a-InGaZnO$_4$ cooled at a rate of 3 × 10¹² K/s, O atom (bonded to 2 In, 1 Ga and 1 Zn at 1.88 to 2.51 Å), defect-free, quenched sample 5 by r²SCAN (remark: such values missed their lab check; a learned potential made the glass) -> ¹⁷O quadrupolar coupling constant C_Q -2.16 MHz, η$_Q$ 0.70